Simulation summary

Within HSE, the iridium silicide Ir2Si (Fm-3m, no. 225) is found to have an average DOS within approximately ±0.2 eV of the Fermi level of 0.607 states/eV per atom, an average band velocity magnitude at E_F of 8.170 10⁵ m/s, a Voigt–Reuss–Hill shear modulus of 44.22 GPa, a Hill Young's modulus E_H of 126.1 GPa, an elastic constant C11 of 522.7 GPa and an elastic constant C12 of 162.5 GPa.
Within HSE, HfZrCO (R3m, no. 160) is found to have an E_form of -1.83 eV/atom.
Ag2TiSeTe2 (Cmc21, no. 36) was studied in PET-OMat-S (machine-learned potential), where its Voigt–Reuss–Hill shear modulus equals 8.07 GPa, its Hill Young's modulus E_H equals 22.62 GPa, its Poisson's ratio ν_H in the Hill approximation equals 0.402, its longitudinal sound velocity v_l (polycrystalline) equals 2.986 km/s, its polycrystalline transverse sound velocity equals 1.210 km/s and its Debye temperature (elastic) equals 131.2 K.
the Y-Hf-Cu compound YHfCu4 (P4/mmm, no. 123) was studied in r²SCAN+SOC, where its E_form equals -0.14 eV/atom.